DFT results

Formula & Symmetry & Case & Method & Theoretical energy gap [eV] & lab value \\
\hline
cinnabar HgTe(10$\bar{1}$0) surface & P3$_1$21 & 6.8 Å thick film & HSE06@PBE & 1.20 & bulk HgTe (F-43m): band gap = 0.0 eV (300 K) \\